Computed values

According to r²SCAN, AlScSe₄Sr (P4/nbm, no. 125) (remark: doubtful) has a reciprocal of the direction-averaged inverse hole effective mass of 1.428 m_e.

According to MVS, Ga6PAs5 (C2) (+1% uniaxial strain along [100]) has a reciprocal of the direction-averaged inverse hole effective mass of 0.225 m_e.

According to r2SCAN+D3(BJ), C7H5NO5 (P-1) (-1.6% biaxial strain in the (100) plane) (remark: doubtful) has a reciprocal of the direction-averaged inverse hole effective mass of 3.715 m_e.

At the r2SCAN-L level, CdI2-type S₂Si (2 GPa) (remark: doubtful) shows a reciprocal of the direction-averaged inverse hole effective mass of 0.655 m_e.

According to OFR2, C₇H₇ClO₄ (P1̄, no. 2) (remark: doubtful) has a reciprocal of the direction-averaged inverse hole effective mass of 5.172 m_e.

According to GGA-PBEsol, Al₄AsPSb₂ (Cm, no. 8) (uniaxial strain ∥ [001]: -3%) has a reciprocal of the direction-averaged inverse hole effective mass of 0.228 m_e, an E_strain of 6.518 meV/atom and an axial stress under uniaxial loading (tensile positive) of -2.680 GPa.

At the DFT-LDA level, AlBaBiS₄ (C2/m, no. 12) (remark: doubtful) shows a reciprocal of the direction-averaged inverse hole effective mass of 1.433 m_e.

At the GLLB-SC level, Ba2SrPbS4 (P2/m) (remark: doubtful) shows a reciprocal of the direction-averaged inverse hole effective mass of 0.652 m_e.

At the HSE level, AgInOS (P21/c) (remark: doubtful) shows a reciprocal of the direction-averaged inverse hole effective mass of 1.437 m_e.

According to BEEF-vdW, BeCaSe₂ (I4̄2d, no. 122) has a reciprocal of the direction-averaged inverse hole effective mass of 0.496 m_e.

According to HSE06+D3(BJ), Ca₂ClCrO₃ (P4/nmm, no. 129) (remark: doubtful) has a reciprocal of the direction-averaged inverse hole effective mass of 4.284 m_e.

At the r²SCAN level, CdHgTe₄Zn₂ (Amm2, no. 38) (Cm ordering, 46% unlike pairs) shows a reciprocal of the direction-averaged inverse hole effective mass of 0.180 m_e and a configurational energy relative to the ordered Pm structure containing 46% unlike pairs of 6.966 meV/atom.